Simulation summary

Al4AsP3O16 in I-4, tetragonal | LDA (remark: doubtful: it includes the strain energy of another functional's geometry) | energy of mixing from AlAsO4 and AlPO4 in the I-4 structure 1.395 meV/atom